First-principles data

SnRe2O6 in No. 162
functional: r2SCAN
density: 9.91 g/cm³
energy above competing phases: 78 meV/atom
cohesive energy: 5.57 eV/atom